First-principles data

| Crystal | Space group | System | Theory | Remark | Result |
|---|---|---|---|---|---|
| amorphous indium-gallium oxide (1:5 In:Ga) | - | Ga atom (bonded to 5 O; 3.60 Å from the defect) at interstitial H (charge -1; as H on metal; nearest metals Ga at 1.6 Å, In at 2.0 Å, In at 3.3 Å, Ga at 3.4 Å and Ga at 3.5 Å) | r2SCAN | not checked against measurements; a learned potential made the glass; usually not the lowest form at this charge; without the cell's charged background, about 0.2 eV higher per unit of positive charge; with the core hole its sign may differ | initial-state Ga 1s core-level binding energy shift relative to the Ga average in the defect-free film -0.04 eV; initial-state Ga 1s core-level binding energy shift relative to the same atom in the defect-free structure -0.04 eV |
| gaseous TiCl3(OSiH3) | - | name: trichloro(siloxo)titanium | binary-encounter-Bethe (BEB) theory on G0W0 levels//ωB97X-D3(BJ) | not checked against measurements | maximum total electron-impact ionization cross section 19.0 Å²; E(σ_max) for electron-impact ionization 72 eV |
| amorphous 5:1:3 indium-gallium-zinc oxide | - | In atom (neighbours O at 2.18, 2.19, 2.19, 2.21 and 2.23 Å; H at 1.96 Å; nearest metal In at 3.05 Å; 1.96 Å from the defect) at interstitial H (charge -1; as H on metal; nearest metals In at 2.0 Å, In at 2.0 Å, Zn at 2.6 Å, Zn at 3.0 Å and Ga at 3.2 Å) | r2SCAN | such values missed their lab check, which had only other elements; a learned potential made the glass; usually not the lowest form at this charge | ¹¹⁵In quadrupolar coupling constant C_Q 114 MHz; EFG tensor asymmetry 0.76 |
| enol-form hfacH on a clean Pt(111) surface | - | molecular adsorbate, areal density 0.94 nm⁻² | vdW-DF2 | - | length of the shortest adsorbate-to-surface C-Pt bond 2.19 Å |
| Ru(0001) with one fcc-bound H atom per top-layer Ru atom | - | C atom (bonded to 3 H and C; one of 4 alike) of intact adsorbed SiH2(NEt2)2, at a coverage of 0.63/nm² | PBEsol ΔSCF on r2SCAN+rVV10 geometries | not checked against measurements; at best metastable, as a reacted form is lower | core-level C 1s binding-energy shift (relative to C bonded to 3 H and C in gaseous SiH2(NEt2)2, after adding the adsorbate-free surface's work function) -0.55 eV |
| vacant O site near the amorphous HfO2/monolayer MoS2 interface | - | 5.0 Å from interface 2 on the amorphous HfO2 side, site bound to 3 Hf, Fermi energy at the valence band edge of the MoS2 monolayer, chemical potential from molecular O2 | HSE06+D3(BJ) | one site in one model; the defect moves or rebonds away from this site; not converged with the cell's size; a lower structure may be missing; not checked against measurements | E_f (q = +2) -1.59 eV |
| aqueous cleavage of the Al-N bond of Al(OH)2(H2O)-NHAl(OH)2(H2O) (a cluster model of AlN) by H2O2 (keeping its O-O bond) | - | 1 M etchant, 3 more waters treated explicitly, bond from the metal to the incoming group forms first | ωB97M-V/SMD//B3LYP-D4 | this method missed its lab check; includes the metal's uptake of water; the metal may hold too few waters; forms with a further bridge, which can be much lower, were left out | free energy of the pre-reaction complex with respect to the isolated reactants at 25 °C -12.7 kJ/mol; ΔG‡(TS1) relative to separated reactants (Al–O formation + 2 H transfers, 25 °C) 31.3 kJ/mol; ΔG(separated reactants → intermediate) at 25 °C, with the bond still intact and a new ligand other than water on the metal -2.2 kJ/mol; ΔG_TS2 (Al-N breaking + H transfer, T = 25 °C, relative to the free reactants) 54.6 kJ/mol; relative free energy of the product complex (PC) at 25 °C, with the sum of the isolated reactants set to zero -46.6 kJ/mol |
| substitutional H on an O site in amorphous tin zinc oxide (Sn/Zn = 2/1) | - | mean over sites, Fermi level at the conduction band minimum, against ½O2 and ½H2 | HSE06 | a learned potential made the glass; not checked against measurements; some of its traps are shallow in r2SCAN, and may ionise in a larger cell; at some sites another trap is over 1 eV lower | E_f (q = -1) 4.26 eV |
| monoclinic ZrO2 | P21/c | Al on Zr's site next to Cl on O's site, charge -1, spin 1/2, on the O site with 3 Zr at a mean 2.09 Å, about C1 symmetry, nucleus: Zr with 7 O at 2.03 to 2.33 Å, 3.96 Å from the atom with the most spin | PBEsol on HSE06 geometries | not checked against measurements | ⁹¹Zr quadrupole coupling constant C_Q -31.9 MHz |
| cubic ZnS | - | Te-on-S substitution (TeS) | HSE06 | a charge may not be stable | maximum stable charge state 1 e; lowest charge state that is stable 0.00 e |
| gaseous MgCp2 | - | name: bis(cyclopentadienyl)magnesium | G0W0@ωB97X-D3(BJ)//ωB97X-D3(BJ) | - | BE of occupied level 1 (levels counted from the highest, degeneracies grouped) 8.3 eV |
| dissociation of AlCl3* into AlCl2* and Cl* on the Al-terminated Al3Ti(110) surface precovered with 17.1 Al atoms/nm² | - | in-plane cell area 1.4 nm² | harmonic transition-state theory on r2SCAN+rVV10//rev-vdW-DF2 | the same calculation in rev-vdW-DF2 missed its lab check on clean surfaces' barriers; the surface itself rearranges; may be too fast, as any rise to the separated fragments isn't counted | log10 k_fwd (s⁻¹) at 200 °C 12.1; log10 k_fwd (s⁻¹) at 300 °C 12.2; log10 k_fwd (s⁻¹) at 400 °C 12.3 |
| gaseous Hf(OMe)4(SMe2) | - | name: (dimethyl sulfide)tetramethoxohafnium | G0W0@ωB97X-D3(BJ)//ωB97X-D3(BJ) | not checked against measurements | BE of occupied level 7 (levels counted from the highest, degeneracies grouped) 11.9 eV; BE of occupied level 8 (levels counted from the highest, degeneracies grouped) 13.1 eV; BE of occupied level 9 (levels counted from the highest, degeneracies grouped) 14.4 eV; BE of occupied level 10 (levels counted from the highest, degeneracies grouped) 14.4 eV; BE of occupied level 11 (levels counted from the highest, degeneracies grouped) 14.7 eV; BE of occupied level 12 (levels counted from the highest, degeneracies grouped) 14.8 eV |
| wurtzite ZnO co-doped with Na (4.17% of cation sites) and B (4.17% of cation sites) | - | zero stress, single Zn44Na2B2O48 SQS, homogeneous polarization switching via the nonpolar h-BN-like phase | LDA | not checked against measurements | ferroelectric switching barrier 143.7 meV per formula unit; reaction energy of polarization switching, E_final − E_initial, without dopant rearrangement 0.1 meV per formula unit; half the switched polarization along c 90.1 μC/cm² |
| reaction 2 Cu(P(CH3)3)(acac)(g) → Cu(s) + Cu(acac)2(g) + 2 P(CH3)3(g) | - | acac: acetylacetonate | ωB97M(2) with measured sublimation enthalpies | the same calculation in ωB97M-V missed its lab check | ΔH(298 K) of reaction 1.18 eV |
| Si DB backed by three O atoms near the Si(001)/SiO2 interface | - | 3.1 Å into the amorphous SiO2 from interface 1, total charge 0, reaction: Si-H + H2O → Si-OH + H2 | RPBE + transition-state theory with a kT/h prefactor | one path at one site in one model; not checked against measurements | log10(k_f/s⁻¹) with zero-point energy correction at 125 °C -8.1; log10(k_f/s⁻¹) with zero-point energy correction at 400 °C 0.7; decadic logarithm of the ZPVE-corrected rate constant of the reverse reaction in s⁻¹ at 125 °C -16.4; decadic logarithm of the ZPVE-corrected rate constant of the reverse reaction in s⁻¹ at 400 °C -4.2 |
| amorphous InGaZnO4 with 6.9 OH per nm² | - | band of the scissor of SiH2 bonded to two O (mixed with the bend of OH bonded to Ga and In; one mode per cell) at the reacting site after the step O-SiH2(NEt2)* + H2O → O-SiH2(OH)* + HNEt2 (earlier: SiH2(NEt2)2 binds at O-H and loses NEt2 as HNEt2), 1.2 nm² cell | rev-vdW-DF2 | not checked against measurements; one small patch, and a learned potential made the glass; the product may have lower forms | infrared intensity per cell for polarization perpendicular to the surface 6.4 km/mol |
| homogeneous gas-phase protolytic reaction between SiH(CH3)3 and CH3SH producing SiH(CH3)2(SCH3) and CH4 | - | - | PW6B95-D3(BJ)//ωB97X-D3(BJ) | the same calculation in ωB97M-V missed its lab check on activation energies | enthalpy of activation at 298 K (singlet pathway, from separated reactants) 208.0 kJ/mol |
| Al(N(CH3)3) adsorbed on Al/Ru-terminated RuAl(110) | - | - | optB88-vdW//rev-vdW-DF2 | the same calculation in rev-vdW-DF2 missed its lab check | formation energy ΔE_f with respect to solid aluminum and gaseous CH4, NH3 and H2 0.39 eV |
| ferroelectric Pca2_1 Hf0.5Zr0.5O2(001) film sandwiched between Ti-terminated TiN(111) electrodes under short-circuit conditions | - | 8 cation planes thick, ordered alloy, rock-salt TiN strained to fit the film, abrupt single-domain model, polarization counted from cubic fluorite, with 1/2 H added for each outermost cation at its top interface, at the bottom electrode | TASK on r2SCAN+rVV10 geometries | the same calculation in r2SCAN+rVV10 missed its lab check; includes any change in the interface's bonding | change in electron Schottky barrier height on polarization reversal (P away from minus toward the electrode) 0.71 eV |
| amorphous indium-zinc oxide (1:2 In:Zn) | - | Zn atom (bonded to 4 O; 3.18 Å from the defect) at interstitial H (charge +1; as a hydroxyl; nearest metals Zn at 2.4 Å, Zn at 2.5 Å, In at 2.7 Å, In at 2.7 Å and Zn at 3.0 Å) | r2SCAN | such values missed their lab check; a learned potential made the glass | ⁶⁷Zn quadrupole coupling C_Q (eQV_zz/h) -22.6 MHz; EFG tensor asymmetry 0.70 |
| gas-phase dissociative ionization e⁻ + SiF2(NHtBu) → SiF(NHtBu)⁺ + F + 2 e⁻ | - | - | CCSD(T)//ωB97X-D3(BJ) | not checked against measurements | thermochemical reaction threshold ΔE(0 K) 13.26 eV |
| adsorbate-free cubic-phase TaN(100) with structural distortion | - | surface N atom (bonded to 2 Ta, and to C of the adsorbate; 0.8 Å above the adsorbate-free surface's top heavy atom) beside reacted CF (split into C (on N and Ta) and F (on Ta)), at a coverage of 0.65/nm² | PBEsol ΔSCF on r2SCAN+rVV10 geometries | its lab check passed, but had no case like this; the thin slab distorts; the surface is metastable, as it has a lower form; the slab is probably too thin, so it may be 0.4 eV off; other products may be lower | N 1s binding energy (referenced to the Fermi level, calibrated to one measured line) 397.48 eV; binding energy offset of the nitrogen 1s photoemission peak from the substrate's own peak -1.16 eV |
| diamond cubic Si | Fd-3m | Ge on Si's site next to Te on Si's site, charge +1, spin 1/2, about C3v symmetry, nucleus: Si with 4 Si at 2.35 to 2.36 Å, 5.73 Å from the atom with the most spin, mean of 3 alike | PBEsol on HSE06 geometries | probably depends on the cell's size; sensitive to the k-mesh; the isotropic part lacks core polarization | ²⁹Si isotropic hyperfine coupling constant -18.2 MHz; ²⁹Si anisotropic HFCC A_aniso (A∥ = A_iso + 2A_aniso) -0.24 MHz |